HSE06 on r²SCAN geometries gives AlP (F-43m) with Zn on 3.12% of the Al sites (7.6×10²⁰ cm⁻³) (periodic array of neutral dopants, at the undoped r2SCAN lattice, no spin-orbit coupling) (remark: not checked against measurements) a hole Fermi energy measured down from the top of the valence band of 0.124 eV and a distance of the Fermi level below the bottom of the conduction band of 2.337 eV.